DFT results

| formula | symmetry | theory | formation energy from the elements [eV per atom] |
|---|---|---|---|
| rhombohedral Hf2B | R-3m | r²SCAN | -0.4 |
| tetragonal Ba3OTe2 | P4/nmm | r2SCAN+rVV10 | -2.4 |
| cubic La3MgO | Pm-3m | r2SCAN+rVV10 | -1.3 |
| Cu2ZnSnTe2Se2 | C2 | HSE | -0.4 |
| monoclinic Bi7Cu16VO32 | C2 | r2SCAN+U | -1.0 |
| KLiS2O7 | P-1 | r²SCAN | -1.8 |
| LiErTe2 | P-421m | r2SCAN+rVV10 | -1.5 |
| triclinic iron pyroborate | P-1 | r2SCAN+U | -2.2 |
| La5Mo2O12 | C2/m | r2SCAN+rVV10 | -3.3 |
| Ga8As7P | F-43m | HSE | -0.5 |
| rhombohedral Ta2V2C3 | R-3m | r²SCAN | -0.6 |
| tetragonal Gd4Ni3Bi8 | P-4m2 | r²SCAN | -0.5 |
| monoclinic BiSb7(PO4)8 | Cm | rev-vdW-DF2 | -2.0 |
| ZrAu3 | Pmmn | r2SCAN+rVV10 | -0.6 |
| orthorhombic YSeI | Pmmn | r2SCAN+rVV10 | -1.9 |
| trigonal TiNbFe4 | P-3m1 | GGA-PBEsol | -0.2 |
| trigonal U2O2Se | P-3m1 | r²SCAN | -2.9 |
| ScV2Al20 | Fd-3m | r²SCAN | -0.2 |
| cubic Pb7ZnTi8O24 | Pm-3m | HSE | -2.3 |
| BaLa17Sc6O36 | P1 | r²SCAN | -3.6 |
| PtIn2 | Fm-3m | r2SCAN+rVV10 | -0.6 |
| trigonal AlGeTe3 | P-31m | HSE06+D3 | -0.3 |
| triclinic AgTe5 | P-1 | r2SCAN+D4 | 0.0 |
| stannite CuZn2InS4 | - | HSE06+D3 | -0.8 |